| formula | space group | system | theory | remark | result |
|---|---|---|---|---|---|
| delta-Pd<sub>2</sub>Al<sub>3</sub> | - | Ag<sub>Pd</sub> center, 8.33% Ag doping | AM05 | - | electronic density of states near the Fermi level (within about 0.4 eV) 0.234 states/eV per atom |
| CsCuF<sub>3</sub> | I4/mcm | - | DFT (PBEsol) | - | electronic density of states near the Fermi level (within about 0.4 eV) 0.221 states/eV per atom; polycrystalline shear modulus in the Voigt-Reuss-Hill approximation 17.15 GPa; E<sub>VRH</sub> 43.76 GPa; C11 44.10 GPa; C12 9.89 GPa; C13 25.92 GPa |
| L12 TiPd<sub>3</sub> | - | Co<sub>Pd</sub> center, 1 of 24 replaced | OFR2 | doubtful | electronic density of states near the Fermi level (within about 0.4 eV) 0.332 states/eV per atom |
| Ti<sub>6</sub>RuAlC<sub>4</sub> | P-6m2 | Sn<sub>Al</sub> center, 1 of 4 replaced | MVS | - | electronic density of states near the Fermi level (within about 0.4 eV) 0.358 states/eV per atom |
| TiTaNiAl<sub>5</sub> | P4/mmm | Ge<sub>Al</sub> center (next to 8 Al and 4 Ta), 1 of 20 replaced | HSE06 hybrid DFT | - | electronic density of states near the Fermi level (within about 0.4 eV) 0.370 states/eV per atom; near-E<sub>F</sub> spin polarization -8.76 %; M<sub>tot</sub> per cell 9.851 μ_B; maximum site-projected spin moment 1.142 μ_B |
| MgPtIn<sub>4</sub> | I4/mcm | Ni<sub>Pt</sub> center, 1 of 4 replaced | AM05 | - | electronic density of states near the Fermi level (within about 0.4 eV) 0.389 states/eV per atom |
| TiMnGaC | P-6m2 | Si<sub>C</sub> center, 1 of 8 replaced | DFT-LDA | - | electronic density of states near the Fermi level (within about 0.4 eV) 0.649 states/eV per atom; near-E<sub>F</sub> spin polarization 3.62 %; M<sub>tot</sub> per cell 14.37 μ_B; maximum site-projected spin moment 2.701 μ_B |
| SrAg<sub>6</sub>Zn<sub>6</sub> | C2/m | neutral Zn<sub>Ag</sub> center (site 2 of 3), supercell size: 26 atoms | r2SCAN meta-GGA | - | electronic density of states near the Fermi level (within about 0.4 eV) 0.303 states/eV per atom |
| ordered Sc<sub>7</sub>Hf<sub>0.5</sub>Ti<sub>0.5</sub> | Amm2 | - | r²SCAN+SOC | - | electronic density of states near the Fermi level (within about 0.4 eV) 1.547 states/eV per atom |
| Cr3As | Pm-3n | - | rev-vdW-DF2 | - | electronic density of states near the Fermi level (within about 0.4 eV) 0.904 states/eV per atom |
| HfPtPd<sub>2</sub> | Cmcm | - | DFT (PBEsol) | - | electronic density of states near the Fermi level (within about 0.4 eV) 0.263 states/eV per atom |
| Pt<sub>2</sub>PdSi<sub>4</sub> | R-3m | - | SOGGA | - | electronic density of states near the Fermi level (within about 0.4 eV) 0.320 states/eV per atom |
| ordered Zr<sub>0.5</sub>Ti<sub>0.5</sub>Se<sub>2</sub> | P2/m | Sb<sub>Ti</sub> center, 1 of 4 replaced | r²SCAN+D3(BJ) | - | electronic density of states near the Fermi level (within about 0.4 eV) 0.249 states/eV per atom |
| Ag<sub>3</sub>Zn<sub>3</sub>Al | P6<sub>3</sub>/m | neutral Zn<sub>Al</sub> center, supercell size: 28 atoms | r2SCAN meta-GGA | doubtful | electronic density of states near the Fermi level (within about 0.4 eV) 0.224 states/eV per atom |
| SrIrZnSn | R3m | Pb substituting for Sn, 1 in 8 | HSE06 hybrid DFT | - | electronic density of states near the Fermi level (within about 0.4 eV) 0.340 states/eV per atom |
| Zr2PtGa2 | P4/mbm | neutral Zr-on-Ga antisite, 30-atom cell | r²SCAN+D3(BJ)+SOC | - | electronic density of states near the Fermi level (within about 0.4 eV) 0.439 states/eV per atom |
| rock-salt InSe | Fm-3m | - | r2SCAN meta-GGA | - | electronic density of states near the Fermi level (within about 0.4 eV) 0.421 states/eV per atom |
| TaW<sub>2</sub>Mo<sub>3</sub>C<sub>3</sub> | Cm | neutral Va<sub>C</sub> center (next to 2 Mo, 2 Ta and 2 W), supercell size: 27 atoms | r2SCAN meta-GGA | - | electronic density of states near the Fermi level (within about 0.4 eV) 0.441 states/eV per atom |
| Ti<sub>3</sub>AgS<sub>6</sub> | P-31c | neutral Ti<sub>i</sub> center, supercell size: 40 atoms | BEEF-vdW | - | electronic density of states near the Fermi level (within about 0.4 eV) 0.604 states/eV per atom |
| Cu2SnTe3 | Cm | Cd substituting for Cu, 1 in 10 | r2SCAN meta-GGA | - | electronic density of states near the Fermi level (within about 0.4 eV) 0.299 states/eV per atom |
| Sc4Zn3Al | R-3m | neutral Sc-on-Zn antisite (site 1 of 2), 32-atom cell | HSE03 | - | electronic density of states near the Fermi level (within about 0.4 eV) 0.669 states/eV per atom |
| ZrPt<sub>5</sub>As | P4/mmm | Sn<sub>As</sub> center, 1 of 4 replaced | vdW-DF3-opt2 | - | electronic density of states near the Fermi level (within about 0.4 eV) 0.407 states/eV per atom |
| ordered Ge<sub>1.5</sub>Si<sub>3.5</sub>C | P3m1 | neutral Va<sub>Ge</sub> center (next to 4 Si), supercell size: 48 atoms | r2SCAN meta-GGA | - | electronic density of states near the Fermi level (within about 0.4 eV) 0.150 states/eV per atom |
| Zr4AuN3 | P63/mmc | neutral Zr vacancy (6-fold site), 48-atom cell | HSE06 hybrid DFT | - | electronic density of states near the Fermi level (within about 0.4 eV) 0.327 states/eV per atom |
| Ti<sub>3</sub>VC<sub>3</sub> | Cmcm | - | DFT (PBEsol) | - | electronic density of states near the Fermi level (within about 0.4 eV) 0.454 states/eV per atom; polycrystalline shear modulus in the Voigt-Reuss-Hill approximation 137.4 GPa; E<sub>VRH</sub> 341.4 GPa; Hill-averaged Poisson ratio 0.243; polycrystalline longitudinal sound velocity 8.964 km/s; transverse acoustic velocity v<sub>T</sub> in polycrystalline form 5.225 km/s |
| Ba3SnN | Pm-3m | - | optB86b-vdW | - | electronic density of states near the Fermi level (within about 0.4 eV) 1.181 states/eV per atom |
| CdI2-type PdTe<sub>2</sub> | - | Sb<sub>Pd</sub> center, 1 of 9 replaced | r2SCAN meta-GGA | doubtful | electronic density of states near the Fermi level (within about 0.4 eV) 0.445 states/eV per atom |
| W<sub>2</sub>Ru<sub>3</sub>Ir<sub>3</sub> | Pm | - | HSE06 hybrid DFT | - | electronic density of states near the Fermi level (within about 0.4 eV) 0.325 states/eV per atom |
| NiCu3 | P4/mmm | Mn substituting for Cu (next to 8 Cu and 4 Ni), 1 in 24 | DFT (PBEsol) | - | electronic density of states near the Fermi level (within about 0.4 eV) 0.695 states/eV per atom; near-E<sub>F</sub> spin polarization -3.11 %; M<sub>tot</sub> per cell 4.08 μ_B; maximum site-projected spin moment 3.207 μ_B |
| AgCu2 | C2/m | neutral Cu vacancy (site 2 of 3), 36-atom cell | DFT (PBEsol) | doubtful: it relaxed to a cell whose proportions differ from the given one's by over 8% | electronic density of states near the Fermi level (within about 0.4 eV) 0.302 states/eV per atom |
| V<sub>6</sub>RhPt | Pm-3 | - | DFT (PBEsol) | - | electronic density of states near the Fermi level (within about 0.4 eV) 1.117 states/eV per atom |
| Ti<sub>3</sub>TaC<sub>3</sub> | Cmcm | - | r2SCAN meta-GGA | - | electronic density of states near the Fermi level (within about 0.4 eV) 0.344 states/eV per atom |